DFT results

HSE06 on r²SCAN geometries predicts that a Zn atom (bonded to 4 O; 2.60 Å from the defect) at interstitial H (charge +1; as a hydroxyl; nearest metals Zn at 2.6 Å, Zn at 2.6 Å, In at 2.8 Å, In at 2.9 Å and Ga at 3.2 Å) in low-density a-InGaZnO4 model with ρ = 5.24 g·cm⁻³ (remark: such values missed their lab check; a learned potential made the glass) has a nuclear quadrupole coupling constant C_Q of ⁶⁷Zn of -19.4 MHz.